An O atom (bonded to 2 In and 1 Ga; 3.82 Å from the defect) at an O vacancy (charge +2; the missing O was bonded to 1 Ga and 2 Zn; nearest metals Ga at 2.0 Å, Zn at 2.1 Å, Zn at 2.7 Å, Ga at 3.1 Å and Ga at 3.1 Å) in amorphous phase of InGaZnO4 (3 K/ps quench) was studied in r2SCAN meta-GGA (remark: such values missed their lab check; a learned potential made the glass; the structure isn't a minimum in HSE06; includes a lasting rearrangement of the glass), where its quadrupole coupling C_Q of ¹⁷O equals 4.77 MHz and its field-gradient asymmetry η equals 0.12.

Within GGA-PBEsol, a supported Mn_5 cluster on a single layer of MoS2 (most favorable adsorption geometry found, cluster unreacted with the surface) (remark: the same calculation in r2SCAN+rVV10 missed its lab check; rests on an intact structure that is metastable against reacting with the surface) is found to have an energy to detach one atom as an isolated adatom of 1.70 eV and an energy to split into adsorbed clusters of 3 and 2 atoms of 1.59 eV.

Within r2SCAN ΔSCF on r2SCAN+rVV10 geometries, a Si atom (in C3H9Si; bonded to 3 C, and to O of the surface) of the adsorbed product of the step SiMe3(NMe2) → SiMe3* + NMe2* on pristine bixbyite-type In2O3(111) (0.56 nm⁻² coverage) (remark: not checked against measurements; the product may have lower forms) is found to have a core-level Si 2p3/2 binding-energy shift (relative to Si bonded to N and 3 C in gaseous SiMe3(NMe2)) of 0.04 eV, an initial-state part of the Si 2p3/2 shift (relative to Si bonded to N and 3 C in gaseous SiMe3(NMe2)) of 1.03 eV and a final-state (screening) part of the Si 2p3/2 shift (relative to Si bonded to N and 3 C in gaseous SiMe3(NMe2)) of -0.99 eV.

Within rev-vdW-DF2//r2SCAN+rVV10, SiCl4 adsorbed on the clean La2O3(0001) surface of the hexagonal phase (coverage 0.83 per nm², reacted: split into SiCl3 (on La and O) and Cl (on La), 1 Si-Cl bond opened) (remark: not checked against measurements; other products may be lower) is found to have a reactive adsorption energy from the gas (negative if exothermic) of -2.42 eV.

Within HSE06 hybrid DFT, a Si dangling bond with three C neighbors and an added F atom near the 4H-SiC(11-20)/SiO2 interface (0.8 Å deep in the 4H-SiC, measured from interface 2) (remark: one site in one model; the site was built around H, so may be tight; a lower structure may be missing; not checked against measurements) is found to have a binding energy (positive if bound) relative to interstitial F 5.7 Å into the 4H-SiC (Fermi level at the VBM of 4H-SiC) of 4.24 eV, a binding energy (positive if bound) relative to interstitial F 5.7 Å into the 4H-SiC (Fermi level at mid-gap of 4H-SiC) of 6.14 eV and a binding energy (positive if bound) relative to interstitial F 5.7 Å into the 4H-SiC (Fermi level at the CBM of 4H-SiC) of 4.50 eV.

gaseous IrHF3 (name: trifluorohydridoiridium) was studied in ωB97M-V without VV10//ωB97X-D3(BJ), where its dipole moment equals 1.01 D.

Within r2SCAN+rVV10//rev-vdW-DF2, MoO(CH3)Cl3 on Mo(111) (remark: the same calculation in rev-vdW-DF2 missed its lab check; some starts fell apart, so it may be short-lived) is found to have a formation energy (against Mo(s), CH4(g), HCl(g), H2O(g) and H2(g)) of -6.65 eV.

The reaction Si-CH3 + H2O → Si-OH + CH4 of one molecule with one Si-CH3 bond in a-SiCN:H (39 at.% H, Si36N22C28H54) (one site picked for a low-lying product, d(Si–C) = 1.85 Å, attacked Si bound to 2 N + 2 C, leaving C to 3 H + 1 Si, ∠Si–C–X = 108°, 110°, 114°) was studied in r2SCAN on r2SCAN+rVV10 geometries (remark: the same calculation in r2SCAN+rVV10 missed its lab check on reaction energies; the glass is a bond-switching model), where its reaction energy (from the free gas and the empty glass, with the by-product removed to the gas, negative if favourable) equals -1.85 eV.

An O atom (in C8H13HfO; bonded to C and Hf; accepting an H bond from O) of the adsorbed product of the step O-H* + Hf(MeCp)2Me(OMe) → O-Hf(MeCp)Me(OMe)* + MeCpH on α-cristobalite SiO2(101) with 4.9 single silanols per nm² (coverage 0.61 per nm²) was studied in r2SCAN+rVV10 (remark: the product may have lower forms), where its bond length O-C equals 1.41 Å, its bond length O-Hf equals 1.94 Å, its hydrogen-bond length from H to its acceptor (accepted from O) equals 1.71 Å and its height above the adsorbate-free surface's top heavy atom equals 1.5 Å.

a perovskite SrTiO3 supercell of 4 formula units with 2 O replaced by N and another 1 O removed (lowest-energy configuration found, zero stress, space group P1) was studied in HSE06 on r2SCAN+rVV10 geometries (remark: not checked against measurements), where its calculated band gap equals 2.92 eV.

gaseous As(NMe2) (name: (dimethylamido)arsenic) was studied in CCSD(T)//ωB97X-D3(BJ) (remark: not checked against measurements; a ground state's spin is unsure), where its adiabatic ionization energy equals 6.79 eV, its vertical electron affinity equals 0.75 eV and its adiabatic electron affinity equals 0.86 eV.

Within B3LYP-D4/C-PCM, the first transition state in the aqueous cleavage of the Si-H bond of Si(OSiH3)3-H (a cluster model of silicon's native oxide) by H2F3⁻ (3 further explicit waters, etchant at 1 mol/L, associative path; at this point: Si-F forms and 2 H transfers) is found to have a Si-H distance (bond to the leaving group) of 1.459 Å, a magnitude of the imaginary frequency of 595 cm-1, a Si-F distance (forming bond) of 2.523 Å and an angle between the forming bond and the bond to the leaving group of 72 degrees.

Substitutional selenium (Se(Si)) in Si (q = +1, S = 1/2, no scattering by free electrons or holes) was studied in r2SCAN + T-matrix and Boltzmann transport (remark: this method missed its lab check on dopants that give free carriers; leaves out scattering by the defect's spin or reorientation; rough, as it's largely extrapolated to long waves), where its lattice thermal conductivity at 300 K (1e21 defects/cm³) equals 25.8 W/(m K).

polar orthorhombic HfO2 (space group Pca2_1) with 6.25% of the cations replaced by Sc and 3.12% of the anions replaced by F (stress-free, one SQS (Hf30Sc2O62F2), homogeneous switching, polar layers become spacers and spacers become polar) was studied in r2SCAN+rVV10 (remark: not checked against measurements; another path to the same state is lower), where its switching barrier equals 104.0 meV per formula unit.

An O atom (bonded to 2 In and 2 Zn; 2.83 Å from the defect) at an O vacancy (charge 0; the missing O was bonded to 3 In and 1 Ga; nearest metals In at 2.0 Å, In at 2.1 Å, In at 2.3 Å, Ga at 2.6 Å and In at 3.5 Å) in amorphous mixed oxide of indium, gallium and zinc in the atomic proportions 5:1:3 was studied in LAK on r2SCAN geometries (remark: such values missed their lab check; a learned potential made the glass; it may ionize in a larger cell), where its quadrupole coupling C_Q of ¹⁷O equals 1.56 MHz.

gaseous NiF(OH) (name: fluoro(hydroxo)nickel) was studied in binary-encounter-Bethe (BEB) theory on Hartree-Fock orbitals with an ωB97M-V threshold (remark: not checked against measurements; Hartree-Fock's electronic state may differ from DFT's), where its electron-impact ionization rate coefficient (Maxwellian electrons, kT = 2 eV) equals 4.9e-17 m³/s, its electron-impact ionization rate coefficient (Maxwellian electrons, kT = 3 eV) equals 5.2e-16 m³/s, its electron-impact ionization rate coefficient (Maxwellian electrons, kT = 5 eV) equals 4.3e-15 m³/s and its electron-impact ionization rate coefficient (Maxwellian electrons, kT = 10 eV) equals 2.7e-14 m³/s.